Within r2SCAN+rVV10, Cs3NpO2Cl4 (C2/c) is found to have an electron effective mass m_n* (density of states) of 18 m0, an effective density of states in the conduction band at 300 K of 2e+21 cm^-3, a ΔE to next CB (same spin) of 0.00 eV, an absolute energy difference between the majority- and minority-spin conduction band edges of 0.18 eV, a hole DOS effective mass of 20 m0 and a valence-band effective DOS at 300 K of 2.3e+21 cm^-3.